Computed values

When AlCuTe2 (I-42d) is measured, the band gap is 2.06 eV (approximate).
Task: estimate the DFT-HSE06 result for AlCuTe<sub>2</sub> in #160 (remark: doubtful).
Answer: computed minimum direct band gap 0.282 eV

Task: estimate the DFT-PBEsol result for LuGaO<sub>3</sub> in #160.
Answer: computed minimum direct band gap 1.383 eV